r²SCAN+rVV10 run on VMnNi2Sb2 (R3m) finished: formation energy per atom = -0.32 eV/atom
r²SCAN+rVV10 run on strontium iodide (SrI2) (R-3, rhombohedral) finished: density ρ = 3.64 g cm⁻³, formation energy with respect to competing phases = 54 meV atom⁻¹, cohesion energy = 3.51 eV/atom [experimental value: SrI2 (Pbca): density 4549 kg/m³ (298 K), cohesive energy 225.5 kcal/mol (experimental atomization energy per formula unit)]
r²SCAN+rVV10 run on LiZrPtTl intermetallic (F-43m, cubic) finished: atomic volume = 17.4 Å³ per atom
G0W0 from r²SCAN run on Al1 Cl1 S1 (Pca21, orthorhombic), start: r²SCAN finished: minimum over k of E_c(k) − E_v(k) in r2SCAN-based G0W0 = 7.04 eV, energy difference between the lowest direct and fundamental quasiparticle gaps (G₀W₀, r²SCAN starting point) = 0.06 eV